DFT results

silicon, substitutional rhodium atom (Rh_Si) | DD-RSH-CAM | ZPL energy for hole capture by the 0 charge state 0.54 eV
HfO2 in Pca21, vanadium (V, which isn't a vacancy) on Hf's site | HSE06 hybrid DFT (remark: this method missed its lab check on levels) | zero-phonon energy for electron capture at a centre of charge 0 3.59 eV | lattice relaxation energy for electron capture by the 0 charge state 1.51 eV | average phonon energy ⟨ħω⟩ for electron trapping at a defect of charge 0 75 meV | lower bound on the Huang–Rhys factor S for electron capture in charge state 0 20.2 | configuration-coordinate crossing-point barrier for electron capture by the 0 charge state 0.72 eV | free-to-bound emission peak (radiative electron capture, initial q = 0) 2.09 eV
2H-tungsten diselenide in P6_3/mmc, #194, selenium-site iodine (I_Se) | DD-RSH-CAM (remark: this method missed its lab check on levels) | ZPL energy for hole capture by the 0 charge state 1.22 eV | relaxation energy for hole capture in charge state 0 0.07 eV | emission maximum assuming radiative hole capture by a center of charge 0 1.15 eV | emission FWHM at room temperature for hole capture in charge state 0 0.14 eV
disilicon dinitride oxide in Cmc2_1, #36, palladium interstitial (Pd_i) | DD-RSH-CAM (remark: a lower state may be missing; this method missed its lab check on levels) | zero-phonon energy for electron capture at a centre of charge +1 4.34 eV | lattice relaxation energy for electron capture by the +1 charge state 1.11 eV | average phonon energy ⟨ħω⟩ for electron trapping at a defect of charge +1 73 meV | configuration-coordinate crossing-point barrier for electron capture by the +1 charge state 2.37 eV | free-to-bound emission peak (radiative electron capture, initial q = +1) 3.24 eV | full width at half maximum of the emission band at room temperature for electron capture at charge +1 0.71 eV
Al1 As4 In3 in P-43m, #215, indium-site tantalum (Ta_In), ordered alloy | HSE06 hybrid DFT | zero-phonon energy for electron capture at a centre of charge +2 0.72 eV | lattice relaxation energy for electron capture by the +2 charge state 0.10 eV | average phonon energy ⟨ħω⟩ for electron trapping at a defect of charge +2 30 meV | lower bound on the Huang–Rhys factor S for electron capture in charge state +2 3.4 | configuration-coordinate crossing-point barrier for electron capture by the +2 charge state 0.96 eV | free-to-bound emission peak (radiative electron capture, initial q = +2) 0.62 eV
zinc oxide, arsenic interstitial (As_i) | r2SCAN with HSE06 band edges (remark: a lower state may be missing) | ZPL energy for hole capture by the +1 charge state 1.77 eV | relaxation energy for hole capture in charge state +1 0.74 eV | average phonon energy for hole capture in charge state +1 50 meV | lower bound on the HR factor for hole capture at charge +1 14.7 | ΔEb (classical, nonradiative hole capture, q = +1) 0.36 eV | emission FWHM at room temperature for hole capture in charge state +1 0.52 eV
rutile GeO2 in P42/mnm, interstitial Ru | HSE06 hybrid DFT (remark: a lower state may be missing; this method missed its lab check on levels) | zero-phonon energy for electron capture at a centre of charge +3 2.30 eV | lattice relaxation energy for electron capture by the +3 charge state 0.96 eV | average phonon energy ⟨ħω⟩ for electron trapping at a defect of charge +3 74 meV | lower bound on the Huang–Rhys factor S for electron capture in charge state +3 13.0 | configuration-coordinate crossing-point barrier for electron capture by the +3 charge state 0.47 eV | free-to-bound emission peak (radiative electron capture, initial q = +3) 1.35 eV
cubic diamond (carbon), manganese interstitial (Mn_i) | HSE06 hybrid DFT (remark: a lower state may be missing; this method missed its lab check on levels) | ZPL energy for hole capture by the -1 charge state 3.40 eV | relaxation energy for hole capture in charge state -1 0.24 eV | average phonon energy for hole capture in charge state -1 89 meV | lower bound on the HR factor for hole capture at charge -1 2.7 | ΔEb (classical, nonradiative hole capture, q = -1) 10.46 eV | emission maximum assuming radiative hole capture by a center of charge -1 3.16 eV
tetragonal BaTiO3 in P4mm, Si on Ba's site | HSE06 hybrid DFT (remark: the perfect host is probably unstable at 0 K) | ZPL energy for hole capture by the +1 charge state 3.03 eV | relaxation energy for hole capture in charge state +1 1.55 eV | average phonon energy for hole capture in charge state +1 65 meV | lower bound on the HR factor for hole capture at charge +1 24.0 | ΔEb (classical, nonradiative hole capture, q = +1) 0.36 eV | emission maximum assuming radiative hole capture by a center of charge +1 1.49 eV
B20 ruthenium monosilicide, iron interstitial (Fe_i) | r2SCAN with HSE06 band edges (remark: an unsure finite-size correction; a lower state may be missing; a charge may not be stable; this method missed its lab check on levels) | zero-phonon energy for electron capture at a centre of charge +1 0.39 eV | lattice relaxation energy for electron capture by the +1 charge state 0.06 eV | full width at half maximum of the emission band at room temperature for electron capture at charge +1 0.14 eV
monoclinic gallium oxide, gallium-site bismuth (Bi_Ga), 4i site, CN = 6 (O), mean d = 2.00 Å | HSE06 hybrid DFT (remark: a charge may not be stable) | zero-phonon energy for electron capture at a centre of charge +1 2.13 eV | lattice relaxation energy for electron capture by the +1 charge state 1.00 eV | average phonon energy ⟨ħω⟩ for electron trapping at a defect of charge +1 74 meV | lower bound on the Huang–Rhys factor S for electron capture in charge state +1 13.5 | configuration-coordinate crossing-point barrier for electron capture by the +1 charge state 0.32 eV | free-to-bound emission peak (radiative electron capture, initial q = +1) 1.12 eV
monoclinic arsenic triselenide, arsenic-site carbon (C_As), 4e site, 3-fold Se coordination, ⟨d⟩ = 2.42 Å | r2SCAN+rVV10 with HSE06 band edges (remark: this method missed its lab check on levels) | ZPL energy for hole capture by the -1 charge state 1.41 eV | relaxation energy for hole capture in charge state -1 0.16 eV | average phonon energy for hole capture in charge state -1 33 meV | ΔEb (classical, nonradiative hole capture, q = -1) 2.42 eV | emission FWHM at room temperature for hole capture in charge state -1 0.23 eV
zinc selenide, zinc-site ruthenium (Ru_Zn) | HSE06 hybrid DFT | zero-phonon energy for electron capture at a centre of charge +1 1.46 eV | lattice relaxation energy for electron capture by the +1 charge state 0.36 eV | average phonon energy ⟨ħω⟩ for electron trapping at a defect of charge +1 22 meV | lower bound on the Huang–Rhys factor S for electron capture in charge state +1 15.9 | configuration-coordinate crossing-point barrier for electron capture by the +1 charge state 0.85 eV | free-to-bound emission peak (radiative electron capture, initial q = +1) 1.10 eV
HfZrO4 in P21, interstitial N, an ordered alloy | DD-RSH-CAM (remark: a lower state may be missing; this method missed its lab check on levels) | ZPL energy for hole capture by the -1 charge state 3.66 eV | relaxation energy for hole capture in charge state -1 1.44 eV | average phonon energy for hole capture in charge state -1 79 meV | ΔEb (classical, nonradiative hole capture, q = -1) 0.85 eV | emission maximum assuming radiative hole capture by a center of charge -1 2.22 eV | emission FWHM at room temperature for hole capture in charge state -1 0.83 eV
hexagonal cadmium sulfide, sulfur-site germanium (Ge_S) | r2SCAN+rVV10 with HSE06 band edges (remark: a charge may not be stable) | zero-phonon energy for electron capture at a centre of charge +1 1.18 eV | lattice relaxation energy for electron capture by the +1 charge state 0.46 eV | average phonon energy ⟨ħω⟩ for electron trapping at a defect of charge +1 18 meV | lower bound on the Huang–Rhys factor S for electron capture in charge state +1 25.8 | configuration-coordinate crossing-point barrier for electron capture by the +1 charge state 0.29 eV | full width at half maximum of the emission band at room temperature for electron capture at charge +1 0.37 eV
indium phosphide, molybdenum interstitial (Mo_i) | r2SCAN+rVV10 with HSE06 band edges (remark: a lower state may be missing) | zero-phonon energy for electron capture at a centre of charge +2 0.86 eV | lattice relaxation energy for electron capture by the +2 charge state 0.22 eV | average phonon energy ⟨ħω⟩ for electron trapping at a defect of charge +2 30 meV | lower bound on the Huang–Rhys factor S for electron capture in charge state +2 7.3 | configuration-coordinate crossing-point barrier for electron capture by the +2 charge state 0.46 eV | full width at half maximum of the emission band at room temperature for electron capture at charge +2 0.26 eV
gamma-indium monoselenide in R3m, #160, ruthenium interstitial (Ru_i) | HSE06 hybrid DFT (remark: a lower state may be missing; this method missed its lab check on levels) | zero-phonon energy for electron capture at a centre of charge +1 0.98 eV | lattice relaxation energy for electron capture by the +1 charge state 0.25 eV | average phonon energy ⟨ħω⟩ for electron trapping at a defect of charge +1 20 meV | lower bound on the Huang–Rhys factor S for electron capture in charge state +1 12.2 | configuration-coordinate crossing-point barrier for electron capture by the +1 charge state 0.54 eV | free-to-bound emission peak (radiative electron capture, initial q = +1) 0.73 eV
Al7 B1 N8 in Cm, #8, boron-site hafnium (Hf_B), ordered alloy | DD-RSH-CAM (remark: a lower state may be missing; a charge may not be stable; this method missed its lab check on levels) | ZPL energy for hole capture by the 0 charge state 5.12 eV | relaxation energy for hole capture in charge state 0 0.81 eV | average phonon energy for hole capture in charge state 0 80 meV | lower bound on the HR factor for hole capture at charge 0 10.2 | ΔEb (classical, nonradiative hole capture, q = 0) 5.71 eV | emission maximum assuming radiative hole capture by a center of charge 0 4.31 eV
Ge1 Si3 in P-4m2, #115, silicon-site lithium (Li_Si), ordered alloy, Wyckoff position 2g with 2 Si and 2 Ge neighbors at an average distance of 2.38 Å | DD-RSH-CAM (remark: a charge may not be stable; this method missed its lab check on levels) | ZPL energy for hole capture by the -1 charge state 0.57 eV | relaxation energy for hole capture in charge state -1 0.18 eV | average phonon energy for hole capture in charge state -1 26 meV | lower bound on the HR factor for hole capture at charge -1 6.8 | ΔEb (classical, nonradiative hole capture, q = -1) 0.22 eV | emission maximum assuming radiative hole capture by a center of charge -1 0.39 eV
alpha-silicon nitride, silicon-site aluminum (Al_Si), Wyckoff 6c, CN = 4 (N), d_avg = 1.73 Å | r2SCAN with HSE06 band edges + a polaron self-interaction correction (remark: this method missed its lab check on levels) | zero-phonon energy for electron capture at a centre of charge 0 5.02 eV | lattice relaxation energy for electron capture by the 0 charge state 0.76 eV | average phonon energy ⟨ħω⟩ for electron trapping at a defect of charge 0 91 meV | lower bound on the Huang–Rhys factor S for electron capture in charge state 0 8.3 | configuration-coordinate crossing-point barrier for electron capture by the 0 charge state 6.00 eV | full width at half maximum of the emission band at room temperature for electron capture at charge 0 0.64 eV
aluminum arsenide, aluminum-site hafnium (Hf_Al) | HSE06 hybrid DFT (remark: this method missed its lab check on levels) | ZPL energy for hole capture by the 0 charge state 1.78 eV | relaxation energy for hole capture in charge state 0 0.15 eV | average phonon energy for hole capture in charge state 0 34 meV | lower bound on the HR factor for hole capture at charge 0 4.3 | ΔEb (classical, nonradiative hole capture, q = 0) 4.55 eV | emission maximum assuming radiative hole capture by a center of charge 0 1.64 eV
2H-molybdenum disulfide, molybdenum-site sodium (Na_Mo) | r2SCAN+rVV10 with HSE06 band edges (remark: a lower state may be missing) | ZPL energy for hole capture by the -2 charge state 0.94 eV | relaxation energy for hole capture in charge state -2 0.05 eV | emission FWHM at room temperature for hole capture in charge state -2 0.12 eV
h-BN in P63/mmc, interstitial Pt | DD-RSH-CAM (remark: a lower state may be missing; this method missed its lab check on levels) | zero-phonon energy for electron capture at a centre of charge +1 4.63 eV | lattice relaxation energy for electron capture by the +1 charge state 0.55 eV | average phonon energy ⟨ħω⟩ for electron trapping at a defect of charge +1 102 meV | lower bound on the Huang–Rhys factor S for electron capture in charge state +1 5.4 | configuration-coordinate crossing-point barrier for electron capture by the +1 charge state 7.64 eV | free-to-bound emission peak (radiative electron capture, initial q = +1) 4.08 eV
tantalum(V) nitride in Cmcm, #63, tantalum-site magnesium (Mg_Ta), 8f site, 6-fold N coordination, ⟨d⟩ = 2.09 Å | HSE06 hybrid DFT | zero-phonon energy for electron capture at a centre of charge +1 1.19 eV | lattice relaxation energy for electron capture by the +1 charge state 0.84 eV | average phonon energy ⟨ħω⟩ for electron trapping at a defect of charge +1 104 meV | configuration-coordinate crossing-point barrier for electron capture by the +1 charge state 0.04 eV
alpha-quartz silica in P3_221, #154, silicon-site scandium (Sc_Si) | r2SCAN with HSE06 band edges + a polaron self-interaction correction (remark: this method missed its lab check on levels) | zero-phonon energy for electron capture at a centre of charge 0 5.25 eV | lattice relaxation energy for electron capture by the 0 charge state 1.39 eV | average phonon energy ⟨ħω⟩ for electron trapping at a defect of charge 0 82 meV | lower bound on the Huang–Rhys factor S for electron capture in charge state 0 16.8 | configuration-coordinate crossing-point barrier for electron capture by the 0 charge state 2.69 eV | full width at half maximum of the emission band at room temperature for electron capture at charge 0 0.83 eV
ZrO2 in P42/nmc, Li on Zr's site | r2SCAN with HSE06 band edges | zero-phonon energy for electron capture at a centre of charge +2 4.14 eV | lattice relaxation energy for electron capture by the +2 charge state 3.93 eV | average phonon energy ⟨ħω⟩ for electron trapping at a defect of charge +2 38 meV | lower bound on the Huang–Rhys factor S for electron capture in charge state +2 103.5 | configuration-coordinate crossing-point barrier for electron capture by the +2 charge state 0.00 eV
trigonal yttrium oxyfluoride, copper interstitial (Cu_i) | HSE06 hybrid DFT (remark: a lower state may be missing; this method missed its lab check on levels) | zero-phonon energy for electron capture at a centre of charge +2 4.93 eV | lattice relaxation energy for electron capture by the +2 charge state 1.27 eV | average phonon energy ⟨ħω⟩ for electron trapping at a defect of charge +2 58 meV | lower bound on the Huang–Rhys factor S for electron capture in charge state +2 21.9 | configuration-coordinate crossing-point barrier for electron capture by the +2 charge state 2.62 eV | free-to-bound emission peak (radiative electron capture, initial q = +2) 3.65 eV
PZT 50/50 in R3m, #160, lead-site lanthanum (La_Pb), Wyckoff 3a site, 9-fold coordinated by O, mean neighbour distance 2.77 Å | DD-RSH-CAM (remark: a lower state may be missing; this method missed its lab check on levels) | ZPL energy for hole capture by the 0 charge state 3.28 eV | relaxation energy for hole capture in charge state 0 0.83 eV | average phonon energy for hole capture in charge state 0 80 meV | lower bound on the HR factor for hole capture at charge 0 10.4 | ΔEb (classical, nonradiative hole capture, q = 0) 1.80 eV | emission maximum assuming radiative hole capture by a center of charge 0 2.45 eV
4H-silicon carbide, silicon-site silver (Ag_Si), Wyckoff 2b site, 4-fold coordinated by C, mean neighbour distance 1.89 Å | HSE06 hybrid DFT | zero-phonon energy for electron capture at a centre of charge 0 1.68 eV | lattice relaxation energy for electron capture by the 0 charge state 0.23 eV | average phonon energy ⟨ħω⟩ for electron trapping at a defect of charge 0 84 meV | lower bound on the Huang–Rhys factor S for electron capture in charge state 0 2.8 | configuration-coordinate crossing-point barrier for electron capture by the 0 charge state 2.22 eV | free-to-bound emission peak (radiative electron capture, initial q = 0) 1.44 eV
gallium antimonide, molybdenum interstitial (Mo_i) | HSE06 hybrid DFT (remark: an unsure finite-size correction; a lower state may be missing; this method missed its lab check on levels) | zero-phonon energy for electron capture at a centre of charge +1 0.48 eV | lattice relaxation energy for electron capture by the +1 charge state 0.10 eV | average phonon energy ⟨ħω⟩ for electron trapping at a defect of charge +1 18 meV | lower bound on the Huang–Rhys factor S for electron capture in charge state +1 5.6 | configuration-coordinate crossing-point barrier for electron capture by the +1 charge state 0.35 eV | free-to-bound emission peak (radiative electron capture, initial q = +1) 0.37 eV
zinc-blende GeSi in F-43m, Ba on Si's site | HSE06 hybrid DFT (remark: not converged with the cell's size; a charge may not be stable) | ZPL energy for hole capture by the -1 charge state 0.73 eV
YAG (YAG), oxygen-site arsenic (As_O) | HSE06 hybrid DFT (remark: not checked against measurements) | ZPL energy for hole capture by the -1 charge state 3.94 eV | relaxation energy for hole capture in charge state -1 1.09 eV | average phonon energy for hole capture in charge state -1 65 meV | lower bound on the HR factor for hole capture at charge -1 16.7 | ΔEb (classical, nonradiative hole capture, q = -1) 1.85 eV | emission maximum assuming radiative hole capture by a center of charge -1 2.85 eV